Computed values

We ran HSE on VRe in Imma, orthorhombic and found that its formation enthalpy is -0.49 eV/atom.